DFT results

r²SCAN+rVV10 run on a vacancy of O at the 180° domain wall on (010) in polar orthorhombic (Pca21) HfO2, with the tetragonal pattern reversed and the polar layers in register, which is locally Pbca, at +1% biaxial strain across the polar axis, charge 0, defect at (0.25, 0.75, 0.25) of the non-polar parent's cell, 3-fold O site, one defect per 53 Å² of wall, wall moving with oxygen crossing the cation plane (remark: not checked against measurements) finished: Eb (wall step through the defect, easier direction) = 0.772 eV, activation energy for the domain wall to step through the defect (harder direction) = 0.822 eV, maximum cumulative energy rise as the domain wall passes the defect, easier direction = 0.899 eV, Ea for domain-wall motion past the defect (overall, hard direction) = 0.910 eV, energy barrier for moving the defect-free domain wall over the same wall area = 0.860 eV